At the DFT-PBEsol level, ordered In0.5Al1.5BN3 in Cm shows an E_f of -0.72 eV atom⁻¹. At the DFT-PBE level, Nb2O6SrTa in Amm2 shows an E_f of -2.27 eV atom⁻¹. According to DFT-PBE, ordered Cu3Sn0.5Ge0.5 in Pmm2 (remark: doubtful: it includes the strain energy of another functional's geometry) has an E_f of 0.03 eV atom⁻¹. At the DFT-PBEsol level, FeMnNi6 in P4/mmm shows an E_f of -0.09 eV atom⁻¹. According to vdW-DF-C09, orthorhombic GeS has an E_f of -0.56 eV atom⁻¹. In the lab, it shows a formation enthalpy of -69 kJ/mol (orthorhombic). At the revTPSS level, As2BeSn in R3m shows an E_f of -0.12 eV atom⁻¹. According to DFT (LDA), ordered Ge0.1Si0.9 in I-4 (remark: doubtful: it includes the strain energy of another functional's geometry) has an E_f of 0.01 eV atom⁻¹. According to SevenNet-l3i5 (machine-learned potential), Y2O3 in P42/mcm has an E_f of -3.22 eV atom⁻¹. Measurements on Y2O3 (Ia-3) find a formation enthalpy of -1905.3 kJ/mol (298 K). At the DFT (r2SCAN) level, H6LiSrTi in F-43m (remark: doubtful: it includes the strain energy of another functional's geometry) shows an E_f of -0.27 eV atom⁻¹. At the SevenNet-0 (machine-learned potential) level, CNVZr in P3m1 shows an E_f of -0.66 eV atom⁻¹. At the DFT-PBEsol level, CoFeMnPt in Amm2 (remark: doubtful: it includes the strain energy of another functional's geometry) shows an E_f of -0.02 eV atom⁻¹. At the DFT (r2SCAN) level, Ba2TiZrO6 in P4/mmm shows an E_f of -3.49 eV atom⁻¹.